When Ti(N(CH3)2)4/AlH(CH3)2 thermal ALD of Al3Ti on Al-terminated Al3Ti(110) (doses: 10 Pa for 2 s then 100 Pa for 10 s, with 5 s purges) is calculated with a mean-field microkinetic model on optB88-vdW//rev-vdW-DF2 (worse than guessing on published processes) (remark: this model missed its lab check; the model has no sink for the precursor's carbon, so any that stays limits growth; saturation is unsure, as dense layers rebuild the surface; the cycles deposit an excess of the co-reactant's metal, off the film's composition, with solid AlN favoured; the co-reactant alone keeps depositing its own metal; not yet steady), the net Ti growth per cycle (200 °C) is 1.4 atoms/nm².